| compound | space group | theory | remark | result | expt. |
|---|---|---|---|---|---|
| Er2OsPd | Fm-3m | r²SCAN | - | crystallographic density Dx 13.44 g/cm3; energy relative to competing phases 31 meV per atom; electronic density of states at the Fermi level N(EF) 0.31 per eV per atom | - |
| Cd3In3As2PSe3 | P3m1 | HSE06 | - | calculated band-gap energy 0.8 eV | - |
| Hf2Ta2GaC3 | R-3m | r²SCAN | - | magnetic moment per atom 0.0 μ_B/atom | - |
| Sb2(TeO6)(SO4)2 | R-3 | r²SCAN | - | magnetic moment per atom 0.0 μ_B/atom | - |
| SrSeO3 | Pnma | HSE06 | - | calculated band-gap energy 5.3 eV | - |
| InAlSbAs (01-15) | R3m | r²SCAN+rVV10 | may be polar | surface energy per unit area 0.9 J/m^2 | - |
| Rb2Ge2S5 | C2/c | HSE06 | - | calculated Eg (direct) 3.58 eV | - |
| Ti2SnO6 | P-31m | HSEsol | - | magnetic moment per atom 0.0 μ_B/atom | - |
| Al2SbAs | P-4m2 | r²SCAN+rVV10 | - | heat of formation -0.4 eV/atom | - |
| RbAuSe | Cmcm | the study of doping limits (r²SCAN+rVV10, against HSE06's band edges) | - | EC − EF at the n-type doping limit 0.98 eV | - |
| Pd4S | I4/mmm | r²SCAN | - | magnetic moment per atom 0.0 μ_B/atom | - |
| BiRu3O9 | R-3 | HSE06+D3 | - | magnetic moment per atom 0.0 μ_B/atom | - |
| Co2PtN | Cmcm | r²SCAN | - | magnetic moment per atom 0.0 μ_B/atom | - |
| KZr6Te2 | I4/mmm | r²SCAN+rVV10 | - | heat of formation -0.5 eV/atom | - |
| β-BeO | - | r²SCAN | - | crystallographic density Dx 2.91 g/cm3; energy relative to competing phases 15 meV per atom; E_coh 6.26 eV/atom | density = 2.69 g/cm³ (rutile, high-temperature form, above about 2050 C); BeO (P63mc): cohesive energy = 1170 kJ/mol (enthalpy of atomization) |
| NaTi2N3 (110) | Cmc2_1 | r²SCAN | - | surface energy per unit area 1.4 J/m^2 | - |